DFT results

Q: What does HSEsol give for AlBS3 (P61)?
A: The theoretical minimum direct band gap is 3.70 eV, the crystal density is 2.64 g/cm3 and the ΔE vs. competing phases is 13 meV/atom.

Q: What does HSE06 give for CsLiS (Cmce)?
A: The theoretical minimum direct band gap is 3.86 eV.

Q: What does HSE06 give for Cs2KTlCl6 (Fm-3m)?
A: The theoretical minimum direct band gap is 3.80 eV.

Task: estimate the HSE06 result for rhombohedral YOCl.
Answer: theoretical minimum direct band gap 6.29 eV